α-cristobalite SiO2(101) with 4.9 single silanols per nm², reaction O-H* + Co(EtCp)2 → O-Co(EtCp)* + EtCpH (first ligand exchange), 1.63 nm² cell; r2SCAN+rVV10 (remark: its electronic state is in doubt); r(Co-O), bond formed, in the product geometry: 1.83 Å
monoclinic HfO₂, complex formed by magnesium incorporated on the hafnium sublattice and an interstitial lithium atom (Mg_Hf–Liᵢ), charge 0, spin 1/2, about C1 symmetry, nucleus: O with 3 Hf at 2.03 to 2.15 Å, 2.83 Å from the atom with the most spin; r2SCAN on HSE06 geometries (remark: this charge is never the stable one; in a test radical the isotropic part was over 25% off the all-electron value); ¹⁷O isotropic hyperfine coupling constant: -8.45 MHz; anisotropic part b of the ¹⁷O hyperfine interaction (A∥ = a_iso + 2b): -8.57 MHz